Computed values

Crystal & Space group & Case & Functional & Mean nearest neighbour distances (Ru–O) [Å] & Mean nearest neighbour distances (Ti–O) [Å] \\
\hline
RuxTi1−xO2 (x = 0.5) & P42/mnm & random mixed crystal & DFT-r2SCAN & 1.98 & 1.96 \\